| formula | functional | Ta-I bond distance to the departing ligand in the reactant complex [Å] | total Mayer-Wiberg bond order to the leaving ligand | inverse compliance constant of the breaking bond [N/m] | QTAIM charge of the leaving ligand in the reactant [e] | electronic dissociation energy to frozen fragments [kJ mol⁻¹] |
|---|---|---|---|---|---|---|
| gas-phase reaction TaF4I → TaF4 + I | PBE0-D3(BJ) | 2.630 | 1.16 | 179 | -0.39 | 354 |